Formula & Case & Theory & Remark & Lattice thermal conductivity at 300 K with defect scattering from force-constant changes only (defect mass neglected) [W/m·K] \\
\hline
3C-CSi & Mn(i), charge state +2, 5 unpaired electrons, free-carrier scattering neglected, defect concentration 1 × 10²⁰ cm⁻³ & HSE06 (partly with r2SCAN force constants) + T-matrix and Boltzmann transport & the same calculation in r2SCAN missed its lab check on dopants that give free carriers; the defect's scattering is probably a little low; leaves out scattering by the defect's spin or reorientation; may not be converged in the phonon mesh & 325 \\